According to HSE06, RbTlZrS3 (P21/m, #11) has a calculated direct gap Eg^dir of 1.93 eV, a bandgap calculated with spin–orbit coupling (SOC) of 1.92 eV and a calculated minimum direct band gap with spin-orbit coupling of 1.92 eV.
According to r²SCAN, Li4Tm3ScSe8 (R-3m) has a formation energy per atom of -1.92 eV/atom.
According to r²SCAN, CaPt5Si3 (Cmcm, #63) has a principal component of the electric field gradient at the calcium site of 0.28 ×10²¹ V/m², a (Vxx − Vyy)/Vzz at the Ca site of 0.29, a Ca quadrupolar coupling constant CQ (absolute value) of 0.279 MHz and a highest nuclear quadrupole resonance frequency of calcium of 0.059 MHz.
At the r²SCAN level, La2MgNi4Sn3 (P-4m2) shows a DOS at EF with SOC of 0.66 per eV per atom.
According to r²SCAN, FeCoPt (P63/mmc, #194) has a volume-specific absorption cross-section σ_abs/V of a small sphere in H₂O (400–700 nm) of 10 μm²/μm³ and a volume-specific absorption cross-section σ_abs/V of a small sphere in H₂O (700–1350 nm) of 3.4 μm²/μm³.
At the r²SCAN+rVV10 level, the Mössbauer hyperfine parameters of 121Sb in RbK2Cu3Sb2 (R-3m, #166) shows a Sb isomer shift relative to InSb of 1.35 mm/s, a Sb quadrupole interaction eQV_zz of -0.69 mm/s, a principal component of the electric field gradient at the antimony site of 1.58 ×10²¹ V/m² and a (Vxx − Vyy)/Vzz at the Sb site of 0.00.
According to r²SCAN+U, BaLa2Mn3O9 (P-3c1, #165) has a ħω_p of 2.48 eV, a √⟨v_F²⟩ of 6.97 ×10⁵ m/s, a ρλ of 58.2 ×10⁻¹⁶ Ω m², a smallest intraband plasma frequency of 2.14 eV, a maximum plasma energy ħω_p of 2.63 eV and a ρ0λ along the best axis of 52.1 ×10⁻¹⁶ Ω m².
According to r²SCAN, Mg4PdAg5 (C2/m, #12) has a formation energy per atom of -0.25 eV/atom.
According to r²SCAN+U, Sr4GaMoO8 (Cmmm, #65) has a largest on-site spin moment (sphere-integrated) of 0.52 μB.
According to r²SCAN, ScHf4Al (C2/m, #12) has a volume-specific absorption cross-section σ_abs/V of a small sphere in H₂O (400–700 nm) of 16 μm²/μm³ and a volume-specific absorption cross-section σ_abs/V of a small sphere in H₂O (700–1350 nm) of 4.7 μm²/μm³.
At the r²SCAN level, BaMg2CrN4 (Pmn21, #31) shows an electron effective mass along a of 2.8 m0, an electron effective mass me* along the c direction of 3.4 m0 and an electron effective mass along b of 6.3 m0.
At the HSE06 level, Ba2Ti6O11N2 (Cm) shows a calculated band gap of 3.52 eV.
According to r²SCAN, YNi4Cu (Cmmm, #65) has a Js of 0.12 T and a P(EF) of -41 %.
At the r²SCAN level, Nb4GeC2As (P-6m2, #187) (remark: metallic, and in good metals electrons carry most of the heat) shows a Pugh's ratio B/G of 1.82, a compressional wave velocity of 6.82 km s⁻¹, a shear wave velocity of 3.84 km s⁻¹, an average acoustic velocity of 4.28 km s⁻¹, a Debye temperature of 524 K and a minimum phonon thermal conductivity of 1.4 W/(m K).
According to r²SCAN, LuBi(BO3)2 (R-3) has a principal component of the electric field gradient at the oxygen site of -5.93 ×10²¹ V/m², a (Vxx − Vyy)/Vzz at the O site of 0.73, an O quadrupolar coupling constant CQ (absolute value) of 3.67 MHz and a highest nuclear quadrupole resonance frequency of oxygen of 1.01 MHz.
At the r²SCAN level, Pb3Si2B6O16 (P-1) shows an E_above_hull of 2 meV per atom, a cohesion energy of 6.16 eV/atom, a ρ_calc of 5.63 g cm⁻³ and a SOC-corrected formation energy of -2.402 eV/atom.